DFT-r2SCAN run on tetragonal FeGeTi (I4/mmm) finished: cell volume per atom = 14.5 Å³ per atom
DFT-r2SCAN run on Ca3Ni2 (Cmmm) finished: cell volume per atom = 25.5 Å³ per atom
r2SCAN+rVV10 run on orthorhombic C₁₂H₁₄N₄O₄ (Fdd2) finished: cell volume per atom = 8.9 Å³ per atom
r2SCAN+rVV10 run on triclinic C₁₅H₉Cl₂NO₃ (P1̄) finished: cell volume per atom = 10.6 Å³ per atom